1. monoclinic NbWS2Se2 (Pm, #6), 1/1 superlattice: PBE+D3(BJ) density ρ 7.220 g cm⁻³, avg. NN distance rNN 2.472 Å, a 5.705 Å, cell parameter along the b axis 3.289 Å, unit-cell edge length c 12.40 Å, conventional unit-cell parameter β 99.54 deg
2. ZrTe2 (zirconium ditelluride), two-dimensional crystal, bilayer, parallel stacking, Te over Zr: PBE+D3(BJ) DOS within ~0.2 eV of EF 0.321 states/eV per atom, interlayer binding energy of the bilayer 0.439 J/m2
3. SnSe2, sheet, two layers, parallel, Se over a deeper Se: MACE-MPA-0+D3(BJ) (machine-learned potential) interlayer binding energy of the bilayer 0.386 J/m2
4. FeCoPtNi (Pmmm): PET-OMat-S (machine-learned potential) V/N 12.4 Å3/atom
5. monoclinic ordered In0.25Ga0.25Al0.5N (Pm, #6), 2/2 superlattice: PET-OMAD-S (machine-learned potential) V/N 11.9 Å3/atom
6. hexagonal WSiC2 (P63mc, #186): DFT-PBE a 3.105 Å, unit-cell edge length c 11.28 Å, density ρ 8.319 g cm⁻³, avg. NN distance rNN 1.942 Å, mean interatomic distance between tungsten and its 4 nearest neighbouring atoms 2.065 Å
7. orthorhombic YTaSiGe (Pmc21, #26), 1/1 superlattice: DFT-PBE V/N 18.5 Å3/atom
8. TaS2 (tantalum disulfide), two-dimensional crystal, bilayer, parallel stacking, S over S: PBE+D3(BJ) DOS within ~0.2 eV of EF 0.750 states/eV per atom, interlayer binding energy of the bilayer 0.363 J/m2